Calculated properties

According to DFT (r2SCAN), a (10-11)-oriented GaHfNi surface (space group P-62m, #189) (no spin) has a surface energy of 2.11 J/m².